Calculated properties

With r²SCAN, we obtain for Sc4Pt2Al (R-3m) a V_zz(Al) of -0.55 ×10²¹ V/m², a η of the EFG at Al of 0.00, a magnitude of the Al quadrupole coupling constant of 1.96 MHz and a position of the highest-frequency peak in the aluminum NQR spectrum of 0.589 MHz.
With r²SCAN, we obtain for InZrMgSc (Pmmm) a V_zz(In) of -7.30 ×10²¹ V/m², a η of the EFG at In of 0.68, a magnitude of the In quadrupole coupling constant of 136 MHz and a position of the highest-frequency peak in the indium NQR spectrum of 21.9 MHz.